Computed values

According to BEEF-vdW, the intermetallic CaGa2Al (001) surface [Pnma] (11.2 Å film) has a computed band gap of 0.00 eV.
According to HSE03, the intermetallic Ru3Rh2CoAl6 (001) surface [Immm] (12.5 Å film) has a computed band gap of 0.00 eV.